formula & symmetry & case & functional & remark & result \\
\hline
orthorhombic ordered CdSe$_{0.25}$S$_{0.75}$ & Pmn2$_{1}$, orthorhombic & sodium atom occupying a cadmium lattice site (Na$_{Cd}$) & r²SCAN+rVV10, against HSE06's band edges & - & defect's deepest level, from the nearer band edge 0.39 eV; dopant acceptor level above the valence-band top 0.39 eV \\
CuCd2GaSe4 & I-42m & interstitial Cd & r²SCAN+rVV10, against HSE06's band edges & - & defect's deepest level, from the nearer band edge 0.22 eV \\
tetragonal MgCdZn$_{2}$Se$_{4}$ & I$\bar{4}$2m, tetragonal & interstitial hydrogen atom (H$_{i}$) & r²SCAN+rVV10, against HSE06's band edges & - & defect's deepest level, from the nearer band edge 0.80 eV; defect's donor level, below the conduction-band bottom 0.80 eV; defect's acceptor level, above the valence-band top 1.63 eV; formation energy of interstitial H⁺ at the valence-band top 0.58 eV \\
rhombohedral In$_{7}$Te$_{10}$ & R32, rhombohedral & interstitial hydrogen atom (H$_{i}$) & r²SCAN+rVV10, against HSE06's band edges & - & defect's deepest level, from the nearer band edge 0.44 eV; defect's donor level, below the conduction-band bottom 0.44 eV; defect's acceptor level, above the valence-band top 1.28 eV; formation energy of interstitial H⁺ at the valence-band top 0.44 eV \\
cinnabar (HgS) & - & interstitial hydrogen atom (H$_{i}$) & r²SCAN+rVV10, against HSE06's band edges & - & defect's deepest level, from the nearer band edge 0.29 eV; defect's donor level, below the conduction-band bottom 0.29 eV; defect's acceptor level, above the valence-band top 1.92 eV; formation energy of interstitial H⁺ at the valence-band top -0.03 eV \\
rhombohedral Y$_{3}$InO$_{6}$ & R$\bar{3}$, rhombohedral & interstitial aluminum atom (Al$_{i}$) & r²SCAN, against HSE06's band edges & - & defect's deepest level, from the nearer band edge 1.04 eV \\
2H-WS2 & P63/mmc & Cl on S's site & r²SCAN+rVV10, against HSE06's band edges & - & defect's deepest level, from the nearer band edge 0.46 eV; Cl's donor level below the conduction-band bottom 0.46 eV; defect's acceptor level, above the valence-band top 1.52 eV \\
rhombohedral HgIn$_{4}$As$_{4}$Se & R3m, rhombohedral & interstitial hydrogen atom (H$_{i}$) & a hydrogen-like model (on r²SCAN+rVV10's band mass) & a hydrogen-like estimate & defect's deepest level, from the nearer band edge 0.00 eV; defect's donor level, below the conduction-band bottom 0.00 eV \\
3R-MoSe$_{2}$ & R3m, rhombohedral & antimony atom occupying a selenium lattice site (Sb$_{Se}$) & a hydrogen-like model (on r²SCAN+rVV10's band mass) & a hydrogen-like estimate & defect's deepest level, from the nearer band edge 0.08 eV; Sb's acceptor level above the valence-band top 0.08 eV \\
monoclinic Ba$_{2}$Y$_{2}$O$_{5}$ & C2/m, monoclinic & calcium atom occupying an yttrium lattice site (Ca$_{Y}$) & r²SCAN, against HSE06's band edges & - & defect's deepest level, from the nearer band edge 0.99 eV; dopant acceptor level above the valence-band top 0.99 eV \\
Ca2Ta2O7 & Fd-3m & interstitial Ga & r²SCAN, against HSE06's band edges & - & defect's deepest level, from the nearer band edge 0.80 eV \\
monoclinic Lu$_{2}$O$_{3}$ & C2/m, monoclinic & interstitial aluminum atom (Al$_{i}$) & r²SCAN, against HSE06's band edges & - & defect's deepest level, from the nearer band edge 1.45 eV \\
tetragonal Pb$_{4}$Zr$_{3}$TiO$_{12}$ & I4mm, tetragonal & titanium-on-lead antisite defect (Ti$_{Pb}$) & r²SCAN, against HSE06's band edges & - & defect's deepest level, from the nearer band edge 0.82 eV \\
monoclinic MgHg$_{2}$Te$_{3}$ & Cc, monoclinic & interstitial iron atom (Fe$_{i}$) & r²SCAN+rVV10, against HSE06's band edges & - & defect's deepest level, from the nearer band edge 0.31 eV \\
orthorhombic Ba$_{5}$Sc$_{6}$O$_{14}$ & Cmc2$_{1}$, orthorhombic & interstitial aluminum atom (Al$_{i}$) & r²SCAN, against HSE06's band edges & - & defect's deepest level, from the nearer band edge 1.27 eV \\
Zn2Sn2Sb3As & C2 & Al on Sn's site & a hydrogen-like model (on r²SCAN+rVV10's band mass) & a hydrogen-like estimate & defect's deepest level, from the nearer band edge 0.02 eV; Al's acceptor level above the valence-band top 0.02 eV \\
orthorhombic Ba$_{4}$GeSiS$_{8}$ & Pmc2$_{1}$, orthorhombic & potassium atom occupying a barium lattice site (K$_{Ba}$) & r²SCAN+rVV10, against HSE06's band edges & - & defect's deepest level, from the nearer band edge 0.71 eV; defect's acceptor level, above the valence-band top 0.71 eV; defect's classical barrier to capture 1.66 eV \\
tetragonal PrSF & P4/nmm, tetragonal & interstitial hydrogen atom (H$_{i}$) & a hydrogen-like model (on r²SCAN+rVV10's band mass) & a hydrogen-like estimate; 4f levels left out & defect's deepest level, from the nearer band edge 0.03 eV; defect's donor level, below the conduction-band bottom 0.03 eV \\
monoclinic Cu$_{2}$GeS$_{3}$ & Cc, monoclinic & interstitial aluminum atom (Al$_{i}$) & r²SCAN, against HSE06's band edges & - & defect's deepest level, from the nearer band edge 0.13 eV \\
tetragonal AgCuInGaTe$_{4}$ & I$\bar{4}$, tetragonal & interstitial hydrogen atom (H$_{i}$) & r²SCAN+rVV10, against HSE06's band edges & - & defect's deepest level, from the nearer band edge 0.52 eV; defect's donor level, below the conduction-band bottom 0.52 eV; defect's acceptor level, above the valence-band top 0.58 eV; formation energy of interstitial H⁺ at the valence-band top 1.36 eV \\
Ge4SeS3 & P-1 & Ag on Ge's site & r²SCAN+rVV10, against HSE06's band edges & - & defect's deepest level, from the nearer band edge 0.13 eV; peak of the defect's emission 1.04 eV; defect's classical barrier to capture 0.74 eV \\
YTa7O19 & P-6c2 & interstitial B & r²SCAN, against HSE06's band edges & - & defect's deepest level, from the nearer band edge 1.09 eV \\
cubic Bi$_{12}$SnO$_{20}$ & I23, cubic & interstitial magnesium atom (Mg$_{i}$) & r²SCAN, against HSE06's band edges & - & defect's deepest level, from the nearer band edge 0.41 eV \\
monoclinic AsS$_{2}$ & P2$_{1}$, monoclinic & germanium atom occupying an arsenic lattice site (Ge$_{As}$) & r²SCAN+rVV10, against HSE06's band edges & - & defect's deepest level, from the nearer band edge 0.77 eV; defect's donor level, below the conduction-band bottom 1.58 eV; dopant acceptor level above the valence-band top 0.77 eV \\